Formula, Theory, Theoretical difference between the minimum direct gap and the fundamental band gap of the freestanding monolayer [eV], Monolayer ionization potential [eV], Vacuum-level shift from one side of a freestanding layer to the other [eV], Theoretical band gap shift of the free-standing single layer relative to the bulk [eV], Isolated-layer net areal moment density m/A [μB per nm²]
CdI2-type SiS2, vdW-DF-cx, 0.63, 6.50, 0.00, 0.07, 0